InGaZnO<sub>4</sub> (amorphous, 6.9 surface OH per nm²), surface Ga atom (bonded to 4 O, and to N of the adsorbate; 0.7 Å below the adsorbate-free surface's top heavy atom) beside intact adsorbed HfCp(NMe2)3, coverage 0.86 per nm² by HSE06 ΔSCF on r2SCAN+rVV10 geometries (remark: its lab check passed, but had no case like this; one small patch, and a learned potential made the glass; the surface is metastable, as it has a lower form; its calibration, in a metal, may not carry over) -> Ga 2p3/2 binding energy (referenced to the vacuum level of the adsorbate-free surface, calibrated to one measured line) 1121.90 eV